[r²SCAN (mesh ang: 32, transmission mesh ang: 130)] a Σ11(113) grain boundary in Co with F for its roomy atom: specific resistance = 2.190 fΩ m²